Ba2SnTiO6 [Fm-3m], ε_biax = +1% in the (001) plane by PET-OMAD-S (machine-learned potential) → total energy per atom referenced to zero strain 2.491 meV atom⁻¹, average of the two in-plane principal stresses (tension taken as positive) 2.947 GPa
WGeSi [I4mm] by PBE → length of lattice vector a 3.287 Å, lattice parameter c 8.081 Å, mass density 10.82 g/cc, nearest-neighbor distance averaged over all atoms 2.648 Å
LaScTiBiO6 [Pm] by PBE (remark: doubtful) → DOS near EF (about ±0.2 eV) 0.041 states/eV per atom
MnFeCo3Ni3 [Pmmm] by r2SCAN+rVV10 (remark: doubtful: it includes the strain energy of another functional's geometry) → heat of formation -0.01 eV per atom
MgZnSe2 [P63mc], ε_biax = +1.2% in the (0001) plane by PET-OMat-S+D3(BJ) (machine-learned potential) → lowest ω_opt(Γ) (< 0 if imaginary) 33.11 cm-1
NaCl-type GdBi, ε_biax = +0.8% in the (111) plane by r2SCAN+D4 → volume 32.5 Å3/atom
Pt2Mo-type VNi2 [Immm], +1.5% biaxial strain in the (010) plane, other dimensions held by PBEsol → nearest-neighbor distance averaged over all atoms 2.510 Å, shortest center-to-vertex distance in the Ni coordination polyhedron 2.507 Å, maximum first-shell Ni–neighbour separation r_max 2.551 Å
Ac2ZnSn [Fm-3m], ε_biax = +0.5% in the (001) plane by MACE-MPA-0 (machine-learned potential) → lowest ω_opt(Γ) (< 0 if imaginary) 69.61 cm-1
Ta2MoLi [Fm-3m] by PBEsol → volume 15.9 Å3/atom
SrMgF4 [Cmc21] by PBE → electron band mass 0.55 m₀
Sc4GaN5 [C2/m], -2% biaxial strain in the (100) plane by PET-OMat-S (machine-learned potential) → volume 10.9 Å3/atom
10H-ZnS, +4.5% uniaxial deformation along [0001], cell otherwise fixed by Stillinger-Weber (force field) → total energy per atom referenced to zero strain 12.71 meV atom⁻¹, uniaxial normal stress (compression negative) 4.798 GPa
MoTaS4 [P-6m2], on the lattice of MoReS4 by PBE+D3(BJ) → DOS near EF (about ±0.2 eV) 0.394 states/eV per atom
RbK2CrO3 [C2/m] by r2SCAN → magnetic moment 0.00 μB per atom
InNaO [P4/mmm] by MACE-MPA-0 (machine-learned potential) → Voigt–Reuss–Hill shear modulus 37.91 GPa, VRH-averaged elastic modulus E 94.33 GPa, Γ-point frequency of the computational cell's topmost phonon branch 375.9 cm-1
LaLuAl2O6 [P4/nbm] by r2SCAN → harmonic average of the effective mass of holes over crystal directions 1.167 m₀